First-principles data

| crystal | system | theory | remark | log10 of an upper bound on the rate constant in s⁻¹ (300 °C, in 100 Pa of N2) |
|---|---|---|---|---|
| the gas-phase reaction CoH(PF3)4 → Co(PF3)4 + H | - | a collision-limit estimate on ωB97M-V//PBE0-D3(BJ) with Lindemann falloff | not checked against measurements | -8.4 |
| gas-phase reaction Al(dmap)I2 → Al(dmap)I + I | dmap: 1-dimethylamino-2-propoxide | a collision-limit estimate on PBE0-D3(BJ) with Lindemann falloff | not checked against measurements | -15.5 |
| the gas-phase reaction Ru(cymene)(chd) → Ru(cymene) + chd | chd: 1,3-cyclohexadiene, cymene: p-cymene | a collision-limit estimate on ωB97M-V//PBE0-D3(BJ) with Lindemann falloff | not checked against measurements; unsure, as CCSD(T) disagrees; the products need a change of spin | -9.9 |
| gas-phase reaction ZrF4 → ZrF3 + F | - | a collision-limit estimate on PBE0-D3(BJ) with Lindemann falloff | not checked against measurements | -40.7 |
| the gas-phase reaction Si(CH3)3(N(C(CH3)(NCH(CH3)2))(CH(CH3)2)) → Si(CH3)3(N(C(CH3)(N))(CH(CH3)2)) + CH3CHCH3 | - | a collision-limit estimate on r2SCAN-D4//PBE0-D3(BJ) with Lindemann falloff | not checked against measurements | -4.2 |
| gas-phase reaction SiBr(CH3)3 → SiBr(CH3)2 + CH3 | - | a collision-limit estimate on CCSD(T)//PBE0-D3(BJ) with Lindemann falloff | not checked against measurements | -15.9 |
| gas-phase reaction PtF2 → PtF + F | - | a collision-limit estimate on ωB97M-V//PBE0-D3(BJ) with Lindemann falloff | not checked against measurements; spin-orbit coupling is treated only roughly | -26.3 |
| gas-phase reaction CH3CH(CH3)CH2CH(CH3)CH3 → CH3CH(CH3)CH2CHCH3 + CH3 | - | a collision-limit estimate on r2SCAN-D4//PBE0-D3(BJ) with Lindemann falloff | not checked against measurements | -9.5 |
| gas-phase reaction Zr(CH3)2Cp2 → Zr(CH3)Cp2 + CH3 | - | a collision-limit estimate on r2SCAN-D4//PBE0-D3(BJ) with Lindemann falloff | not checked against measurements | -3.2 |
| gas-phase reaction Al(CH3CH(CH2)CH3)2I → Al(CH3CH(CH2)CH3)I + CH3CH(CH2)CH3 | - | a collision-limit estimate on ωB97M(2)//PBE0-D3(BJ) with Lindemann falloff | not checked against measurements | -9.4 |
| gas-phase reaction MoO2I2 → MoOI2 + O | - | a collision-limit estimate on ωB97M-V//PBE0-D3(BJ) with Lindemann falloff | not checked against measurements; unsure, as CCSD(T) disagrees | -32.9 |
| the gas-phase reaction MoH2Cp2 → MoH2Cp + Cp | - | a collision-limit estimate on PBE0-D3(BJ) with Lindemann falloff | not checked against measurements; a ground state's spin is unsure; the products need a change of spin | -20.8 |
| gas-phase reaction vtms → Si(CH3)2(CHCH2) + CH3 | vtms: vinyltrimethylsilane, SiC5H12 | a collision-limit estimate on CCSD(T)//PBE0-D3(BJ) with Lindemann falloff | not checked against measurements | -15.4 |
| gas-phase reaction Al(CH3CH(CH2)CH3)2(CH3) → Al(CH3CH(CH2)CH3)(CH3) + CH3CH(CH2)CH3 | - | a collision-limit estimate on r2SCAN-D4//PBE0-D3(BJ) with Lindemann falloff | not checked against measurements | -7.0 |
| gas-phase reaction Rh(C2H4)2Cp → Rh(C2H4)Cp + C2H4 | - | a collision-limit estimate on r2SCAN-D4//PBE0-D3(BJ) with Lindemann falloff | not checked against measurements | 1.7 |
| gas-phase reaction Al(CH3CH(CH2)CH3)2(MeCp) → Al(CH3CH(CH2)CH3)2 + MeCp | - | a collision-limit estimate on ωB97M-V//PBE0-D3(BJ) with Lindemann falloff | not checked against measurements | -11.2 |
| gas-phase reaction Ir(EtCp)(chd) → Ir(EtCp) + chd | chd: 1,3-cyclohexadiene | a collision-limit estimate on ωB97M-V//PBE0-D3(BJ) with Lindemann falloff | not checked against measurements; the products need a change of spin | -19.7 |
| gas-phase reaction MoOBr2 → MoBr2 + O | - | a collision-limit estimate on PBE0-D3(BJ) with Lindemann falloff | not checked against measurements | -42.1 |
| the gas-phase reaction SiBr2I2 → SiBr2I + I | - | a collision-limit estimate on r2SCAN-D4//PBE0-D3(BJ) with Lindemann falloff | not checked against measurements | -8.5 |
| gas-phase reaction BH2OC(CF3)(CHC(CF3)(O)) → BHOC(CF3)(CHC(CF3)(O)) + H | - | a collision-limit estimate on CCSD(T)//PBE0-D3(BJ) with Lindemann falloff | not checked against measurements | -0.7 |
| gas-phase reaction Ir(C2H4)2Cp → Ir(C2H4)2 + Cp | - | a collision-limit estimate on ωB97M-V//PBE0-D3(BJ) with Lindemann falloff | not checked against measurements | -12.1 |
| gas-phase reaction IrH(PF3)4 → Ir(PF3)4 + H | - | a collision-limit estimate on ωB97M(2)//PBE0-D3(BJ) with Lindemann falloff | not checked against measurements | -14.4 |
| gas-phase reaction Al(C2H5)2(EtCp) → Al(C2H5)(EtCp) + C2H5 | - | a collision-limit estimate on r2SCAN-D4//PBE0-D3(BJ) with Lindemann falloff | not checked against measurements | -4.3 |
| gas-phase reaction IrF3 → IrF2 + F | - | a collision-limit estimate on r2SCAN-D4//PBE0-D3(BJ) with Lindemann falloff | not checked against measurements | -16.6 |
| gas-phase reaction Al(C2H5)Br2 → Al(C2H5)Br + Br | - | a collision-limit estimate on ωB97M-V//PBE0-D3(BJ) with Lindemann falloff | not checked against measurements | -21.0 |
| gas-phase reaction Sc(Me-amd)Cp2 → Sc(Me-amd)Cp + Cp | Me-amd: N,N'-dimethylacetamidinate | a collision-limit estimate on ωB97M-V//PBE0-D3(BJ) with Lindemann falloff | not checked against measurements | -16.0 |
| the gas-phase reaction Al(MeCp)I2 → Al(MeCp)I + I | - | a collision-limit estimate on ωB97M-V//PBE0-D3(BJ) with Lindemann falloff | not checked against measurements | -11.3 |
| gas-phase reaction Hhfac → CF3C(OH)CHCO + CF3 | Hhfac: hexafluoroacetylacetone (enol), hfac: hexafluoroacetylacetonate | a collision-limit estimate on CCSD(T)//PBE0-D3(BJ) with Lindemann falloff | not checked against measurements | -13.8 |
| gas-phase reaction BH2I → BHI + H | - | a collision-limit estimate on PBE0-D3(BJ) with Lindemann falloff | not checked against measurements | -25.9 |
| the gas-phase reaction AlH2F → AlH2 + F | - | a collision-limit estimate on PBE0-D3(BJ) with Lindemann falloff | not checked against measurements | -44.4 |
| gas-phase reaction SiCl2(CH3)2 → SiCl2(CH2)(CH3) + H | - | a collision-limit estimate on PBE0-D3(BJ) with Lindemann falloff | not checked against measurements | -20.1 |
| gas-phase reaction Al(CH2CHCH2)(C2H5)2 → Al(C2H5)2 + CH2CHCH2 | - | a collision-limit estimate on ωB97M-V//PBE0-D3(BJ) with Lindemann falloff | not checked against measurements | -8.0 |